{"compound": "gaseous YCl3(NHMe2)", "system": "name: trichloro(dimethylamine)yttrium", "method": "ωB97M-V//ωB97X-D3(BJ)", "Y(4d) character of the attached electron's orbital at the anion's equilibrium geometry [%]": 38, "Y(5s) character of the attached electron's orbital at the anion's equilibrium geometry [%]": 34, "contribution from outside the free atoms' occupied shells to the extra electron's orbital in the optimised anion [%]": 22, "r_rms of the extra electron's orbital in the relaxed anion [Å]": 2.3}
{"compound": "gaseous YH", "system": "name: yttrium monohydride", "method": "ωB97M-V//ωB97X-D3(BJ)", "Y(4d) character of the attached electron's orbital at the anion's equilibrium geometry [%]": 81, "contribution from outside the free atoms' occupied shells to the extra electron's orbital in the optimised anion [%]": 19, "r_rms of the extra electron's orbital in the relaxed anion [Å]": 1.8}
{"compound": "gaseous YCl3(AsH3)", "system": "name: (arsine)trichloroyttrium", "method": "ωB97M-V//ωB97X-D3(BJ)", "Y(4d) character of the attached electron's orbital at the anion's equilibrium geometry [%]": 35, "Y(5s) character of the attached electron's orbital at the anion's equilibrium geometry [%]": 24, "H(1s) character of the attached electron's orbital at the anion's equilibrium geometry [%]": 10, "As(4p) character of the attached electron's orbital at the anion's equilibrium geometry [%]": 6, "contribution from outside the free atoms' occupied shells to the extra electron's orbital in the optimised anion [%]": 23, "r_rms of the extra electron's orbital in the relaxed anion [Å]": 2.4}
{"compound": "gaseous YCp", "system": "name: (cyclopentadienyl)yttrium", "method": "ωB97M-V//ωB97X-D3(BJ)", "Y(4d) character of the attached electron's orbital at the anion's equilibrium geometry [%]": 68, "C(2p) character of the attached electron's orbital at the anion's equilibrium geometry [%]": 14, "contribution from outside the free atoms' occupied shells to the extra electron's orbital in the optimised anion [%]": 18, "r_rms of the extra electron's orbital in the relaxed anion [Å]": 1.9}
{"compound": "gaseous YI", "system": "name: yttrium monoiodide", "method": "ωB97M-V//ωB97X-D3(BJ)", "Y(4d) character of the attached electron's orbital at the anion's equilibrium geometry [%]": 79, "contribution from outside the free atoms' occupied shells to the extra electron's orbital in the optimised anion [%]": 21, "r_rms of the extra electron's orbital in the relaxed anion [Å]": 1.7}